Simulation summary

Compound	Space group	Case	Method	Remark	H − H(Pnma) [meV/atom]
HCl	Fm-3m	at 1.5 GPa	PET-OMAD-S (machine-learned potential)	doubtful: it includes the strain energy of another functional's geometry	1037
PdSi (palladium monosilicide)	Pm3̄m	external pressure of 3 GPa	HSE06 hybrid DFT	doubtful: it includes the strain energy of another functional's geometry	289.6